First-principles data

PBEsol+SOC predicts that DyAl (Pm-3m) has a DOS near E_F (about ±0.2 eV) of 3.925 states/eV per atom, a highest spin magnetic moment among all atomic sites of 4.546 μ_B and a highest atom-resolved orbital moment m_L in absolute value of 2.935 μ_B.